{"compound": "LaAg3Sb2", "space_group": "P-3m1", "system": "neutral La-on-Ag antisite (6-fold site), 36-atom cell", "method": "LDA", "remark": "doubtful", "net spin moment of the cell [μB]": 0.000, "largest spin moment on one atom [μB]": 0.000}
{"compound": "B-Nb2O5", "space_group": "C2/c", "system": "Y substituting for Nb, 8.33% Y", "method": "PBEsol", "net spin moment of the cell [μB]": 1.942, "largest spin moment on one atom [μB]": 0.613}
{"compound": "Bi2Se3O10", "space_group": "C2/c, monoclinic", "system": "P-for-O substitution (site 4 of 5), 1 in 20", "method": "PBEsol", "net spin moment of the cell [μB]": 1, "largest spin moment on one atom [μB]": 0.442}
{"compound": "γ-nickel orthosilicate", "system": "Ag-for-Ni substitution, 1 in 8", "method": "r2SCAN", "remark": "doubtful: the moment doesn't fit the electron count, so bands are partly filled on this k-mesh", "net spin moment of the cell [μB]": 14.88, "largest spin moment on one atom [μB]": 1.688}